Calculated properties

## the reaction Ir(acac)3* → Ir(acac)2* + acac* on Ir(211) precovered with 5.5 NH per nm², 1.82 nm² cell, acac: acetylacetonate
harmonic transition-state theory on optB88-vdW//rev-vdW-DF2 results
remark: the same calculation in rev-vdW-DF2 missed its lab check on clean surfaces' barriers; the layer rearranges into a higher form than its reference, and a lower one may exist; the search may have missed a lower arrangement of the layer; DFT didn't follow the whole path; may be too fast, as any rise to the separated fragments isn't counted
decadic logarithm of the forward rate coefficient in s⁻¹ at 200 °C: -4.7
decadic logarithm of the forward rate coefficient in s⁻¹ at 300 °C: -1.4
decadic logarithm of the forward rate coefficient in s⁻¹ at 400 °C: 1.0
decadic logarithm of the reactive sticking coefficient at 300 °C in the absence of blocking by the layer: -10.6

## MoO2Cl2(ads) → MoOCl2(ads) + O(ads) on Mo(321) at a B precoverage of 16.2 nm⁻², 1.11 nm² cell
harmonic transition-state theory on rev-vdW-DF2 results
remark: this method missed its lab check on clean surfaces' barriers; it may split as it lands; the search may have missed a lower arrangement of the layer; may be too fast, as any rise to the separated fragments isn't counted
decadic logarithm of the forward rate coefficient in s⁻¹ at 200 °C: 1.5
decadic logarithm of the forward rate coefficient in s⁻¹ at 300 °C: 3.5
decadic logarithm of the forward rate coefficient in s⁻¹ at 400 °C: 5.0

## reaction Ru(Me-amd)2(CO)2* → Ru(Me-amd)(CO)2* + Me-amd* on Ru(0001) precovered with 5.0 CH3 per nm², 1.59 nm² cell, Me-amd: N,N'-dimethylacetamidinate
harmonic transition-state theory on RPBE//rev-vdW-DF2 results
remark: DFT didn't follow the whole path; may be too fast, as any rise to the separated fragments isn't counted; the reactant is unbound in this method, so this means little
decadic logarithm of the forward rate coefficient in s⁻¹ at 200 °C: 8.0
decadic logarithm of the forward rate coefficient in s⁻¹ at 300 °C: 9.0
decadic logarithm of the forward rate coefficient in s⁻¹ at 400 °C: 9.6

## reaction Si3H8* → SiH3SiH2* + SiH3* on Si-terminated IrSi(011) (axes b < a < c) precovered with 8.9 Cl per nm², 1.57 nm² cell
harmonic transition-state theory on r²SCAN+rVV10//rev-vdW-DF2 results
remark: the same calculation in rev-vdW-DF2 missed its lab check on clean surfaces' barriers; only an estimate, as no saddle converged
decadic logarithm of the forward rate coefficient in s⁻¹ at 200 °C: -15.7
decadic logarithm of the forward rate coefficient in s⁻¹ at 300 °C: -10.6
decadic logarithm of the forward rate coefficient in s⁻¹ at 400 °C: -6.9
log10 of the reverse rate constant in s⁻¹ at 300 °C, per site at unit coverages: -30.7
decadic logarithm of the reactive sticking coefficient at 300 °C in the absence of blocking by the layer: -23.9

## the reaction SiH3Cl* → SiH2Cl* + H* on Si-terminated Mo3Si(110) precovered with 8.9 Si per nm², 1.35 nm² cell
harmonic transition-state theory on r²SCAN+rVV10//rev-vdW-DF2 results
remark: the same calculation in rev-vdW-DF2 missed its lab check on clean surfaces' barriers
decadic logarithm of the forward rate coefficient in s⁻¹ at 200 °C: 8.0
decadic logarithm of the forward rate coefficient in s⁻¹ at 300 °C: 8.5
decadic logarithm of the forward rate coefficient in s⁻¹ at 400 °C: 8.9
log10 of the reverse rate constant in s⁻¹ at 300 °C, per site at unit coverages: 0.8
reactive sticking coefficient at 300 °C (log10): -3.2

## the reaction MoBr2* + H* → MoBr* + HBr* on Si-terminated hexagonal MoSi2(10-11)
harmonic transition-state theory on RPBE//rev-vdW-DF2 results
lg(kf/s⁻¹) at 200 °C, site-normalised, unit coverages: 1.7
lg(kf/s⁻¹) at 300 °C, site-normalised, unit coverages: 3.7
lg(kf/s⁻¹) at 400 °C, site-normalised, unit coverages: 5.2
log10 of the reverse rate constant in s⁻¹ at 300 °C, per site at unit coverages: 11.0

## cyclo[C(CH3)(O)CHCCHCH]* + O* → cyclo[C(CH3)(O)CHCCCH]* + OH* on Rh(100)
harmonic transition-state theory on rev-vdW-DF2 results
remark: this method missed its lab check on barriers
lg(kf/s⁻¹) at 200 °C, site-normalised, unit coverages: 1.4
lg(kf/s⁻¹) at 300 °C, site-normalised, unit coverages: 3.4
lg(kf/s⁻¹) at 400 °C, site-normalised, unit coverages: 4.8
log10 of the reverse rate constant in s⁻¹ at 300 °C, per site at unit coverages: 4.4

## reaction Co(Me-amd)2* → Co(Me-amd)* + Me-amd* on Co/Si-terminated CoSi(100) precovered with 14.1 Si per nm², 1.56 nm² cell, Me-amd: N,N'-dimethylacetamidinate
harmonic transition-state theory on RPBE//rev-vdW-DF2 results
remark: the surface itself rearranges; the barrier may be far too high, as the path may not begin at the reactant's lowest pose; the saddle is mainly another motion than the bond's breaking; may be too fast, as any rise to the separated fragments isn't counted; DFT didn't follow the whole path
decadic logarithm of the forward rate coefficient in s⁻¹ at 200 °C: -9.7
decadic logarithm of the forward rate coefficient in s⁻¹ at 300 °C: -6.0
decadic logarithm of the forward rate coefficient in s⁻¹ at 400 °C: -3.5

## the reaction H2* → 2 H* on Al/Sc-terminated Al3Sc(111) precovered with 16.4 Al per nm², 1.16 nm² cell
harmonic transition-state theory on optB88-vdW//rev-vdW-DF2 results
remark: the same calculation in rev-vdW-DF2 missed its lab check on clean surfaces' barriers
decadic logarithm of the forward rate coefficient in s⁻¹ at 200 °C: 1.4
decadic logarithm of the forward rate coefficient in s⁻¹ at 300 °C: 2.8
decadic logarithm of the forward rate coefficient in s⁻¹ at 400 °C: 3.8
reactive sticking coefficient at 300 °C (log10): -8.4

## the reaction CH3C* → CH3* + C* on Co/Si-terminated CoSi2(110)
harmonic transition-state theory on r²SCAN+rVV10//rev-vdW-DF2 results
remark: the same calculation in rev-vdW-DF2 missed its lab check on barriers
decadic logarithm of the forward rate coefficient in s⁻¹ at 200 °C: -9.0
decadic logarithm of the forward rate coefficient in s⁻¹ at 300 °C: -5.1
decadic logarithm of the forward rate coefficient in s⁻¹ at 400 °C: -2.4
log10 of the reverse rate constant in s⁻¹ at 300 °C, per site at unit coverages: 1.1

## the reaction WBr5* → WBr4* + Br* on Si-terminated tetragonal WSi2(112) precovered with 6.4 Cl per nm², 1.24 nm² cell
harmonic transition-state theory on optB88-vdW//rev-vdW-DF2 results
remark: the same calculation in rev-vdW-DF2 missed its lab check on clean surfaces' barriers; the surface itself rearranges; the layer rearranges into a higher form than its reference, and a lower one may exist; the layer has a lower arrangement that the search missed; may include a further rebuilding of the surface; may be too fast, as any rise to the separated fragments isn't counted
decadic logarithm of the forward rate coefficient in s⁻¹ at 200 °C: 10.8
decadic logarithm of the forward rate coefficient in s⁻¹ at 300 °C: 11.1
decadic logarithm of the forward rate coefficient in s⁻¹ at 400 °C: 11.3

## Si(CH3)2(OC(CH3)(CHC(CH3)(O)))* → Si(CH3)(OC(CH3)(CHC(CH3)(O)))* + CH3* on the Cu(111) surface
harmonic transition-state theory on rev-vdW-DF2 results
remark: this method missed its lab check on barriers
decadic logarithm of the forward rate coefficient in s⁻¹ at 200 °C: 1.2
decadic logarithm of the forward rate coefficient in s⁻¹ at 300 °C: 3.3
decadic logarithm of the forward rate coefficient in s⁻¹ at 400 °C: 4.8
log10 of the reverse rate constant in s⁻¹ at 300 °C, per site at unit coverages: 9.5

## reaction NiCp2* → Ni(Cp)* + (Cp)* on Ni/Si-terminated NiSi(111) precovered with 5.2 Cl per nm², 1.54 nm² cell
harmonic transition-state theory on r²SCAN+rVV10//rev-vdW-DF2 results
remark: the same calculation in rev-vdW-DF2 missed its lab check on clean surfaces' barriers; the layer rearranges into a higher form than its reference, and a lower one may exist; the search may have missed a lower arrangement of the layer; DFT didn't follow the whole path; may be too fast, as any rise to the separated fragments isn't counted
decadic logarithm of the forward rate coefficient in s⁻¹ at 200 °C: -4.1
decadic logarithm of the forward rate coefficient in s⁻¹ at 300 °C: -1.2
decadic logarithm of the forward rate coefficient in s⁻¹ at 400 °C: 0.9

## reaction AlH* → Al* + H* on Al/Cu-terminated θ-CuAl2(101)
harmonic transition-state theory on rev-vdW-DF2 results
remark: this method missed its lab check on barriers
decadic logarithm of the forward rate coefficient in s⁻¹ at 200 °C: 10.0
decadic logarithm of the forward rate coefficient in s⁻¹ at 300 °C: 10.5
decadic logarithm of the forward rate coefficient in s⁻¹ at 400 °C: 10.8
log10 of the reverse rate constant in s⁻¹ at 300 °C, per site at unit coverages: 8.5

## the reaction SiH2I2* → SiHI2* + H* on Si-terminated TaSi2(10-12) precovered with 6.5 I per nm², 1.53 nm² cell
harmonic transition-state theory on optB88-vdW//rev-vdW-DF2 results
remark: the same calculation in rev-vdW-DF2 missed its lab check on clean surfaces' barriers; the surface itself rearranges; an adsorbed state may be short-lived; it may split as it lands; the barrier may be far too high, as the path may not begin at the reactant's lowest pose; the search may have missed a lower arrangement of the layer; a lower path, on which other bonds change too, may exist
decadic logarithm of the forward rate coefficient in s⁻¹ at 200 °C: -11.5
decadic logarithm of the forward rate coefficient in s⁻¹ at 300 °C: -7.3
decadic logarithm of the forward rate coefficient in s⁻¹ at 400 °C: -4.4

## CCOH(ads) → CCO(ads) + H(ads) on RuAl(110) with mixed Al/Ru termination
harmonic transition-state theory on r²SCAN+rVV10//rev-vdW-DF2 results
remark: the same calculation in rev-vdW-DF2 missed its lab check on barriers; the slab's lower magnetic state isn't used
decadic logarithm of the forward rate coefficient in s⁻¹ at 200 °C: 4.5
decadic logarithm of the forward rate coefficient in s⁻¹ at 300 °C: 5.9
decadic logarithm of the forward rate coefficient in s⁻¹ at 400 °C: 6.9
log10 of the reverse rate constant in s⁻¹ at 300 °C, per site at unit coverages: -2.4